Simulation summary

When LuMnCoSi2 in P4/nmm, #129 is calculated with r2SCAN meta-GGA, the B0 is 149 GPa. We ran r2SCAN+U on NbWO4 in I41md and found that its B0 is 221 GPa. We ran r2SCAN+rVV10 on Si3O4N2H2 in C2/c and found that its B0 is 45 GPa. As measured, FeS (phase not stated) has a bulk modulus of 73 GPa. When mackinawite (FeS) is calculated with r2SCAN meta-GGA, the B0 is 23 GPa. Experiment gives V2O5 (Pmmn) a bulk modulus of 50 GPa. When V2O5 in Cmcm, #63 is calculated with r2SCAN+rVV10, the B0 is 96 GPa. We ran r2SCAN meta-GGA on Ni4Sb3Te2 in P6_3/mmc, #194 and found that its B0 is 49 GPa. We ran r2SCAN meta-GGA on W2Al4Si in C2/m and found that its B0 is 175 GPa. When D03 Fe3Co is calculated with r2SCAN meta-GGA, the B0 is 203 GPa. We ran DFT (PBEsol) on Ru3Rh in P6_3/mmc, #194 and found that its B0 is 332 GPa. When Ca2SCl2 in R-3m, #166 is calculated with r2SCAN+rVV10, the B0 is 25 GPa. When MnPdPt in Pnma, #62 is calculated with r2SCAN meta-GGA, the B0 is 179 GPa. We ran r2SCAN meta-GGA on Co4NiIr5 in Amm2, #38 and found that its B0 is 286 GPa. We ran r2SCAN meta-GGA on Ta3V5Ru16ZnSi7 in I-4m2, #119 and found that its B0 is 269 GPa. When Li22Cu4O13 in C2/m, #12 is calculated with r2SCAN meta-GGA, the B0 is 89 GPa. We ran r2SCAN meta-GGA on Ti5B9C in Amm2, #38 and found that its B0 is 266 GPa. We ran r2SCAN+U on Mn2NbO6 in P42nm and found that its B0 is 208 GPa.